hafnium niobium carbide Hf₅NbC₃ (P31m) / HSE06 hybrid DFT / formation energy: -0.70 eV per atom
hafnium zirconium tin selenide Hf₂ZrSn₂Se₁₀ (P3̄m1), (0001)-plane biaxial strain: -1% / PET-MAD-S 1.6+D3(BJ) (machine-learned potential) / volume: 25.3 Å³ per atom
B2 NiTi (Pm-3m), at 16 GPa / EAM (force field) / shear modulus (Hill average): 51.95 GPa / Young's modulus (Hill average): 142.6 GPa / elastic constant C11: 201.5 GPa / elastic constant C12: 178.3 GPa / elastic constant C44: 123.1 GPa / Poisson's ratio (Hill average): 0.372; vs expt.: NiTi (B2, Pm-3m) at ambient pressure: C11 180 GPa, C12 150 GPa, C44 40 GPa; NiTi (austenite, Pm-3m) at ambient pressure: Young's modulus 83 GPa (approximate), Poisson's ratio 0.33 (typical value for wire); NiTi (phase not stated) at ambient pressure: shear modulus 27 GPa (parent (austenite) phase)
tungsten molybdenum chromium nitride W₂Mo₂CrN₅ (P3m1), +0.75% uniaxial deformation along [0001] / GAM / density of states within about 0.2 eV of the Fermi level: 0.721 states/eV per atom / energy relative to the unstrained cell: 0.868 meV/atom / uniaxial stress, positive in tension: 4.165 GPa
Pt7Pd2 (P-31m) / r2SCAN meta-GGA / density: 19.13 g/cm³ / mean distance to the nearest neighbour: 2.773 Å / lattice constant a: 4.815 Å / lattice constant c: 6.824 Å / mean distance from the Pt site to its 12 nearest neighbours: 2.783 Å
MoSiO2 (P3m1) / DFT-LDA / density of states within about 0.2 eV of the Fermi level: 0.315 states/eV per atom / mean Fermi velocity: 5.520 10⁵ m/s
Ta-Ru compound Ta₇Ru (Im3̄m) / MS-B86bl / density of states within about 0.2 eV of the Fermi level: 1.097 states/eV per atom
VP₂O₆F₂ (P3̄) / r2SCAN+SOC / theoretical band gap: 0.00 eV